{"formula": "GeSi3O8", "sg": "C2/m", "case": "+3% biaxial strain in the (100) plane", "xc": "r2SCAN+D3(BJ)", "harmonic mean of the directional hole effective masses [m_e]": 1.380}
{"formula": "tetragonal BiOI", "sg": "P4/nmm, no. 129", "observed": "smallest direct gap = 1.94 eV (298 K, optical absorption)", "xc": "GW (G0W0 from PBE)", "calculated E_g (direct) [eV]": 2.701}
{"formula": "Ba3Bi2O6", "sg": "I4/mmm, no. 139", "xc": "PBEsol", "formation energy per atom [eV per atom]": -2.07}
{"formula": "CrMnTe2", "sg": "Pmma", "case": "started as Pmma", "xc": "PBEsol", "near-Fermi-level density of states (DOS, window half-width ≈ 0.2 eV) [states/eV per atom]": 0.659, "spin polarization near the Fermi level [%]": -9.11, "maximum site-projected spin moment [μB]": 3.532}